Computed values

At the r2SCAN+D3(BJ) level, a neutral Te vacancy in NiTeSe (P3m1) (27-atom cell) shows an average DOS within approximately ±0.4 eV of the Fermi level of 0.524 states/eV per atom.
According to revTPSS, the (0 1 0) triclinic scandium orthotantalate surface (P-1, No. 2) (thickness t = 5.1 Å) has an ionization potential of 3.75 eV.